(110)-oriented chalcopyrite silver indium telluride surface, 9.1 Å slab by GGA-PBE => surface formation energy 0.2 J/m^2
rock salt strontium sulphide, phosphorus atom occupying a sulfur lattice site, sublattice concentration 1/27 by r2SCAN+D3(BJ) => theoretical width of the largest electronic gap close to E_F 2.251 eV, theoretical gap between the highest occupied and lowest unoccupied levels 0.000 eV; vs measured: undoped SrS (Fm-3m): band gap 4.1 eV (298 K)